## YInGaScN$_{4}$ [Pm]
AK13 results
harmonic mean of the directional hole effective masses: 0.923 m_0

## CuCaSbTe$_{3}$ [P2$_{1}$/m]
DFT-r2SCAN results
remark: doubtful
harmonic mean of the directional hole effective masses: 0.716 m_0